- KNaO3Ti in C2/c, neutral oxygen-site vacancy (VO): r2SCAN with the RPA's correction RPA-corrected oxygen vacancy formation energy 6.11 eV
- ErKO8W2 in C2/c, neutral oxygen-site vacancy (VO): r2SCAN with the RPA's correction RPA-corrected oxygen vacancy formation energy 5.54 eV
- VMo2O6 in P42/mnm, neutral O vacancy: r2SCAN with the RPA's correction RPA-corrected oxygen vacancy formation energy 5.43 eV
- O8RbScW2 in P-3m1, neutral oxygen-site vacancy (VO): r2SCAN with the RPA's correction RPA-corrected oxygen vacancy formation energy 4.77 eV
- γ-GeMg2O4, neutral oxygen-site vacancy (VO): r2SCAN with the RPA's correction RPA-corrected oxygen vacancy formation energy 5.13 eV
- K2NiF4-type Ba2O4Sn, neutral oxygen-site vacancy (VO): r2SCAN with the RPA's correction RPA-corrected oxygen vacancy formation energy 5.10 eV